First-principles data

reactant complex of the gas-phase ligand exchange Ir(Me-amd)(CO)2 + Zn(C2H5)2 → Ir(C2H5)(CO)2 + Zn(Me-amd)(C2H5), singlet; Me-amd: N,N'-dimethylacetamidinate / ωB97X-D3(BJ) / zinc–nitrogen distance for the bond that the reaction forms 2.58 Å / Mayer bond order of the new Zn–N bond made by the reaction 0.08
amorphous Si3N4 with 4.3 NH2 and 4.3 NH per nm², etch step (*N)SiF3 + HCl(g) → *NH + SiClF3(g) (HCl breaking the last Si-N back bond; once the site has reacted with 2 HF), at the Si that starts bonded to F at 1.58, F at 1.58, F at 1.58 and N at 1.67 Å, whose 1.67 Å bond breaks, 1.16 nm² cell / transition-state theory on rev-vdW-DF2//r²SCAN+rVV10 (remark: r2SCAN+rVV10 missed its lab check on barriers; a higher saddle may lie on the way; a proton is already shared or passed in the adsorbed state; its edge-sharing tetrahedra may be unusually reactive; one patch of a glass that a learned potential made; one site of one small amorphous model; the surface is metastable, as it has a lower form) / common logarithm of the rate coefficient in s⁻¹ for crossing the barrier from the adsorbed state at 25 °C -10.6 / common logarithm of the rate coefficient in s⁻¹ for crossing the barrier from the adsorbed state at 250 °C -0.7 / common logarithm of the rate coefficient in s⁻¹ for crossing the barrier from the adsorbed state at 600 °C 4.5
(101) surface of α-cristobalite SiO$_2$ with 4.9 Q³ silanols/nm², band of the Si-O stretch of O bonded to Mg and Si (one mode per cell) at the reacting site after the step Mg-O-H* + Hf(NMe2)4 → Mg-O-Hf(NMe2)3* + HNMe2 (earlier: MgCp2 binds at O-H and loses Cp as CpH, then H2O replaces the grafted group's Cp with OH, releasing CpH), A$_{cell}$ = 1.6 nm² / r²SCAN+rVV10 (remark: not checked against measurements; the product may have lower forms) / infrared band strength per cell for out-of-plane polarisation 190 km/mol
InP, Ta$_{In}$, total spin moment of 1 μB in the +1 charge state and 2 μB in the 0 charge state / HISS (remark: this method missed its lab check) / (0/+) CTL above the VBM 1.03 eV / (0/+) CTL below the CBM 0.70 eV
gaseous WCl5(NiPr2), name: pentachloro(diisopropylamido)tungsten / binary-encounter-Bethe (BEB) theory on G0W0 levels//ωB97X-D3(BJ) (remark: not checked against measurements) / Maxwellian-averaged ionization rate coefficient at an electron temperature of 2 eV 9.1e-16 m³/s / Maxwellian-averaged ionization rate coefficient at an electron temperature of 3 eV 8.2e-15 m³/s / Maxwellian-averaged ionization rate coefficient at an electron temperature of 5 eV 5.6e-14 m³/s / Maxwellian-averaged ionization rate coefficient at an electron temperature of 10 eV 3e-13 m³/s
a-GaZnO (Ga:Zn = 2:1), O atom (bonded to 3 Ga; 2.94 Å from the defect) at an O vacancy with one H 4.1 Å away (charge -1; as H on metal; the missing O was bonded to 2 Ga and 1 Zn; the metals nearest to the vacant site are Zn at 1.3 Å, Ga at 1.4 Å, Ga at 2.5 Å, Ga at 3.3 Å and Ga at 3.7 Å) / HSE06 on r²SCAN geometries (remark: such values missed their lab check; a learned potential made the glass; metals trap two of the electrons; includes a lasting rearrangement of the glass) / electric quadrupole coupling constant C_Q of the O-17 nucleus 5.63 MHz
monoclinic HfO$_2$ in No. 14, nearest-neighbor Nb$_{Hf}$–Sn$_{Hf}$ pair, charge 0, spin 1/2, about C1 symmetry, nucleus: Nb with 7 O at 1.98 to 2.27 Å, part of the defect and with the most spin / HSE06 / atomic spin population (Voronoi partitioning) 0.761 electrons / s-projected spin magnetization within the atom's PAW sphere 0.006 electrons / net p-electron spin within the atom's projector augmented-wave sphere 0.007 electrons / d-projected spin magnetization within the atom's PAW sphere 0.743 electrons
Ti–O scission reaction between H$_3$PO$_4$ and a water-solvated titanium silicate cluster (Ti(OH)$_3$-OSi(OH)$_3$), microsolvated by 3 extra waters, 1 mol/L etchant, metal binds the entering ligand first / ωB97M-V/C-PCM//B3LYP-D4 (remark: this method missed its lab check; includes the metal's uptake of water; the metal may hold too few waters; forms with a further bridge, which can be much lower, were left out) / Gibbs energy ΔG at 25 °C of the third intermediate referenced to the separated reactants (uncleaved bond, new ligand other than water at the metal centre) -11.6 kJ mol⁻¹ / free energy of the Ti–O bond-breaking transition state TS4 relative to the isolated reactants at 25 °C 2.9 kJ mol⁻¹ / Gibbs free energy of the product complex relative to the separated reactants at 25 °C -31.8 kJ mol⁻¹
a-InZnO (In:Zn = 2:1), Zn atom (bonded to 4 O; 2.91 Å from the defect) at interstitial H (charge -1; as H on metal; nearest metals In at 1.9 Å, In at 2.0 Å, Zn at 2.9 Å, In at 3.1 Å and In at 3.1 Å) / r²SCAN (remark: not checked against measurements; a learned potential made the glass; usually not the lowest form at this charge; without the cell's charged background, about 0.2 eV higher per unit of positive charge; with the core hole its sign may differ) / initial-state Zn 1s core-level shift (CLS) from the mean Zn binding energy in the defect-free film -0.16 eV / Zn 1s binding energy shift in the initial-state approximation, relative to the same atom without the defect -0.19 eV
dissociation of adsorbed COH into adsorbed CO and H on the Si/Ti-terminated Ti$_5$Si$_3$(0001) surface / rev-vdW-DF2 (remark: the program warned about an electronic state) / TS O···H distance (bond cleavage) 1.19 Å / modulus of the imaginary harmonic frequency of the transition structure on a rigid slab 1052 cm-1 / net charge on the adsorbate at the saddle point (Bader partitioning) -1.15 e / E$_{ZPE}$(TS) − E$_{ZPE}$(IS) -0.17 eV
MgCl$_2$ (10-14), reaction Mg(PF3)* + PF3(g) → Mg(PF3)2* at a top Mg atom (originally bonded to 5 Cl), A = 1.56 nm² per surface cell / r²SCAN+rVV10 (remark: not checked against measurements; a state may be metastable) / reaction energy of ligand uptake 0.44 eV
AlP (F-43m) with 6.25% of the P atoms replaced by Te (1.5×10²¹ cm⁻³), periodically repeated neutral dopants, lattice constants fixed at the undoped r2SCAN values / r²SCAN (remark: not checked against measurements) / change in the Fermi level's height above the CBM on including SOC (rigid bands of the undoped host filled with as many electrons) 0.000 eV
otherwise H-covered Si(110), band of the scissor of BH2 bonded to Ge (one mode per cell) at the reacting site after the step BH3(g) → BH2* + H* (at two bonded surface atoms (bare Ge and bare Ge)), 1.3 nm² cell / rev-vdW-DF2 (remark: the product may have lower forms) / ω$_{harm}$ 1085 cm-1
SiO$_2$ on Si$_{0.5}$Ge$_{0.5}$(001) pseudomorphic to Si, O atom (bonded to 2 Si at 1.61 to 1.65 Å with an angle of 125°; 2.4 Å from the defect's centre; 3.6 Å into the amorphous SiO2 from the interface) at interstitial H (charge -1; 2.0 Å into the amorphous SiO2 from the interface) in a stack / HSE06 ΔSCF (remark: atoms' shifts narrowly missed their lab check; one small model of the interface; the alloy is an ordered stand-in) / O 1s BE shift vs. the same atom without the defect -0.62 eV
deprotonation of aqueous [Co(C$_2$H$_7$NO)(H$_2$O)$_4$]³⁺ to give [Co(C$_2$H$_6$NO)(H$_2$O)$_4$]²⁺ and H⁺, ligand, in any protonation state: ethanolamine / DLPNO-CCSD(T)/CBS//B3LYP-D4 plus ωB97M-V/SMD solvation with no outer waters and a literature proton hydration energy (remark: the same calculation in ωB97M-V/SMD missed its lab check; the method's mean absolute error on like measurements is 4.4 log units) / −log K$_a$ at 25 °C -7.1
Al in No. 225, substitutional Ar on the Al site at the 1/2⟨110⟩ 60° dislocation, b = 1/2⟨110⟩, line direction ⟨110⟩, slip plane (111), defect spacing of 8.5 Å along the line / PBEsol / nearest-neighbor distance of Ar at the dislocation core 2.70 Å / Löwdin charge on Ar at the dislocation core 0.30 e / distance of the lowest-energy site from the dislocation core centre 2.6 Å / percentage excess in Voronoi volume at its preferred site in the pristine core 6.3 %